Zr3AlCN (P-3m1, no. 164)
functional: WC
near-Fermi-level density of states (DOS, window half-width ≈ 0.4 eV): 0.396 states/eV per atom

La3SbBiAs (C2/c, no. 15)
functional: HSE06
near-Fermi-level density of states (DOS, window half-width ≈ 0.4 eV): 0.098 states/eV per atom

CoPdNi4 (P2/m, no. 10)
functional: HSE06
remark: doubtful: it relaxed to a cell whose proportions differ from the given one's by over 8%
near-Fermi-level density of states (DOS, window half-width ≈ 0.4 eV): 0.364 states/eV per atom
spin polarisation near the Fermi level: -44.49 %
maximum local spin moment: 2.384 μB

Sr2Au2Sn (C2/m)
functional: BEEF-vdW
near-Fermi-level density of states (DOS, window half-width ≈ 0.4 eV): 0.354 states/eV per atom

Hf2VMoGa2 (P-4m2, no. 115)
functional: r2SCAN
near-Fermi-level density of states (DOS, window half-width ≈ 0.4 eV): 0.622 states/eV per atom
enthalpy of mixing ΔH_mix from the P4/nmm end members HfVGa and HfMoGa: -28.29 meV per atom

BaIr2As2 (I4/mmm, no. 139)
functional: PBEsol+SOC
near-Fermi-level density of states (DOS, window half-width ≈ 0.4 eV): 0.506 states/eV per atom

Pd3Si (C2/m)
functional: PBEsol
near-Fermi-level density of states (DOS, window half-width ≈ 0.4 eV): 0.279 states/eV per atom
G_Hill: 58.62 GPa
Young's modulus E in the Hill approximation: 159.1 GPa
highest Γ-point phonon frequency of the simulation cell: 363.4 1/cm
Poisson's ratio (Voigt–Reuss–Hill average): 0.357
longitudinal acoustic velocity (polycrystalline average): 5.066 km/s

NiPt2Co (P4/mmm, no. 123)
functional: OFR2
near-Fermi-level density of states (DOS, window half-width ≈ 0.4 eV): 1.072 states/eV per atom
spin polarisation near the Fermi level: -49.65 %
maximum local spin moment: 2.005 μB

Pt4Si3Ge5 (P-43m, no. 215)
functional: PBEsol
near-Fermi-level density of states (DOS, window half-width ≈ 0.4 eV): 0.368 states/eV per atom
highest Γ-point phonon frequency of the simulation cell: 307.7 1/cm

CaIn2Zn2 (Fmmm, no. 69)
functional: r2SCAN
near-Fermi-level density of states (DOS, window half-width ≈ 0.4 eV): 0.361 states/eV per atom
highest Γ-point phonon frequency of the simulation cell: 235.6 1/cm

NiCuSn2 (P-3m1, no. 164)
functional: r2SCAN
near-Fermi-level density of states (DOS, window half-width ≈ 0.4 eV): 0.411 states/eV per atom

TaNbCo6Al4 (I4/mmm), -2.25% biaxial strain in the (001) plane, other dimensions held
functional: LDA
near-Fermi-level density of states (DOS, window half-width ≈ 0.4 eV): 0.547 states/eV per atom

La4SeO3 (Pm-3m, no. 221)
functional: HSEsol
near-Fermi-level density of states (DOS, window half-width ≈ 0.4 eV): 0.396 states/eV per atom

AlB2-type WB2 (P6/mmm)
functional: r2SCAN+D3(BJ)-ATM+SOC
near-Fermi-level density of states (DOS, window half-width ≈ 0.4 eV): 0.416 states/eV per atom

V3Cr2 (Fmmm)
functional: vdW-DF-cx
near-Fermi-level density of states (DOS, window half-width ≈ 0.4 eV): 1.187 states/eV per atom

Ta3AlC2 (P6_3/mmc, no. 194), ε = +1.5% along [1-100], all other strain components zero
functional: PBEsol
near-Fermi-level density of states (DOS, window half-width ≈ 0.4 eV): 0.217 states/eV per atom
elastic strain energy: 4.021 meV per atom
uniaxial stress σ (positive in tension): 6.563 GPa

Ge5Pb3C6 (Cm, no. 8)
functional: r2SCAN
near-Fermi-level density of states (DOS, window half-width ≈ 0.4 eV): 0.229 states/eV per atom

Mg3Y6Cu2Ni (Cmmm, no. 65), under biaxial strain of +1% in the (010) plane
functional: HSE06
near-Fermi-level density of states (DOS, window half-width ≈ 0.4 eV): 0.560 states/eV per atom

Ir2CoNiCu2Al6 (I4mm, no. 107)
functional: AM05
near-Fermi-level density of states (DOS, window half-width ≈ 0.4 eV): 0.288 states/eV per atom
enthalpy of mixing ΔH_mix from the P4mm end members IrCoCuAl3 and IrNiCuAl3: 0.598 meV per atom

RbIr2As2 (I4/mmm, no. 139)
functional: optB88-vdW
near-Fermi-level density of states (DOS, window half-width ≈ 0.4 eV): 0.327 states/eV per atom

PtAu2Cu9 (P-3m1, no. 164)
functional: r2SCAN+SOC
near-Fermi-level density of states (DOS, window half-width ≈ 0.4 eV): 0.261 states/eV per atom

ZrGe (P2_1/m, no. 11)
functional: r2SCAN
near-Fermi-level density of states (DOS, window half-width ≈ 0.4 eV): 0.365 states/eV per atom

Mg6IrRh2Cu3 (C2/m)
functional: rMS-RPBEl
near-Fermi-level density of states (DOS, window half-width ≈ 0.4 eV): 0.335 states/eV per atom

ScHf2Zr2 (C2/m, no. 12)
functional: rev-vdW-DF2
near-Fermi-level density of states (DOS, window half-width ≈ 0.4 eV): 1.416 states/eV per atom
enthalpy of mixing ΔH_mix from the I4/m end members ScZr4 and ScHf4: -0.912 meV per atom

Pd2CuSn2 (C2/m, no. 12)
functional: r2SCAN+SOC
near-Fermi-level density of states (DOS, window half-width ≈ 0.4 eV): 0.276 states/eV per atom

CoGe (Pnma)
functional: r2SCAN
near-Fermi-level density of states (DOS, window half-width ≈ 0.4 eV): 0.742 states/eV per atom

NiPdSi4 (P4/mmm, no. 123)
functional: WC
remark: doubtful
near-Fermi-level density of states (DOS, window half-width ≈ 0.4 eV): 0.310 states/eV per atom

Ti3ZnIn2 (P4/mmm, no. 123)
functional: LDA
near-Fermi-level density of states (DOS, window half-width ≈ 0.4 eV): 0.981 states/eV per atom

TiTaCu4 (Immm, no. 71)
functional: r2SCAN+D3(BJ)-ATM
near-Fermi-level density of states (DOS, window half-width ≈ 0.4 eV): 0.391 states/eV per atom

Pd2Pt3Ag4 (Fmm2)
functional: LAK
near-Fermi-level density of states (DOS, window half-width ≈ 0.4 eV): 0.625 states/eV per atom

In2Al5N4As3 (Cm)
functional: PBEsol
near-Fermi-level density of states (DOS, window half-width ≈ 0.4 eV): 0.115 states/eV per atom
G_Hill: 48.63 GPa
Young's modulus E in the Hill approximation: 127.2 GPa
Poisson's ratio (Voigt–Reuss–Hill average): 0.307
empirical-model Hv: 7.344 GPa
longitudinal acoustic velocity (polycrystalline average): 6.042 km/s

Ta2WMo (P4/mmm, no. 123)
functional: HSE12s
near-Fermi-level density of states (DOS, window half-width ≈ 0.4 eV): 0.690 states/eV per atom